DFT results

Sn4Ge4SeSTe6 (space group Cm) was studied in SevenNet-l3i5 (machine-learned potential) (remark: doubtful: it includes the strain energy of another functional's geometry), where its E_form equals -0.19 eV per atom. the Ni2Ag2In5Bi (11-20) surface (space group #156) (4.5 Å slab) was studied in r2SCAN+rVV10, where its work function φ equals 4.11 eV. Within MACE-MPA-0 (machine-learned potential), MnCoPdAu6 (space group Cm) is found to have an aggregate shear-wave velocity V_S of 1.478 km/s and a Debye characteristic temperature from elastic data of 194.3 K. ordered KNi2Te1.5Se0.5 (space group #38) was studied in SevenNet-0 (machine-learned potential), where its V/N equals 24.8 Å³/atom. Within r2SCAN meta-GGA, AlB2-type ScZn2 is found to have a D(E) averaged from about 0.2 eV below to about 0.2 eV above E_F of 0.600 states/eV per atom and a ⟨v_F⟩ of 5.309 10⁵ m/s. Within r2SCAN meta-GGA, the Pt2Ag3 (001) surface (space group #84) (8.0 Å slab) is found to have a theoretical E_gap of 0.00 eV. the La3Zn2 (101) surface (space group #139) (11.0 Å slab) was studied in DFT-LDA, where its theoretical E_gap equals 0.00 eV. Within PBEsol+DMFT, arsenic incorporated on the silicon sublattice in full-Heusler MnCo2Si (sublattice concentration 1/8) is found to have a largest lasting magnetic moment of any d shell in the paramagnetic regime of 3.343 μB and a max. d-shell μ_inst of 3.533 μB. Antimony incorporated on the silicon sublattice in Zr3GeSi (space group #12) (sublattice concentration 1/6) was studied in rev-vdW-DF2 (remark: doubtful: it includes the strain energy of another functional's geometry), where its energy of substitution equals 0.75 eV. Within HSE06 hybrid DFT, fluorine incorporated on the nitrogen sublattice (site 1 of 3) in Hf6VCN6 (space group #139) (F doping level: 16.7%) is found to have a D(E) averaged from about 0.4 eV below to about 0.4 eV above E_F of 0.269 states/eV per atom. Within DFT (PBEsol), the (11-20) surface of Al4PAsSb2 (space group P3m1) (8.3 Å film) is found to have an electron affinity χ of 3.99 eV. V2W (space group #139) was studied in HSE06 hybrid DFT, where its D(E) averaged from about 0.4 eV below to about 0.4 eV above E_F equals 0.986 states/eV per atom. Within r2SCAN meta-GGA, platinum incorporated on the indium sublattice in indium antimonide (sublattice concentration 1/16) is found to have an a of 6.514 Å, an avg. dopant–NN distance (4 neighbors) of 2.585 Å and a relative change in mean atomic volume of -1.940 %. the PtAu5 (010) surface (space group #65) (11.9 Å slab) was studied in HSE03 (remark: doubtful: it includes the strain energy of another functional's geometry), where its E_surf equals 1.01 J/m². Within HSE06 hybrid DFT, AgAlSeSO8 (space group Cm) (remark: doubtful: the cell and its end members may not have kept one structure) is found to have an E_mix (ref. AgAlSe2O8 and AgAlS2O8, both C2/m) of 7.788 meV per atom. Within r2SCAN+rVV10, a neutral N interstitial in CrTi2NbN4 (space group R3m) (32-atom cell, from the pure elements) (remark: doubtful: it includes the strain energy of another functional's geometry) is found to have a ΔE_f of 4.94 eV.